Computed values

- reaction HF* → F* + H* on Al/Cu-terminated η2-CuAl(001) (axes b < c < a): rev-vdW-DF2 r(F···H) of the scissile bond in the transition structure 1.20 Å, transition-state imaginary-mode wavenumber with immobile slab atoms, sign dropped 862 cm^-1, q_Bader(ads) at the TS -0.51 e, zero-point energy correction to the forward activation energy -0.14 eV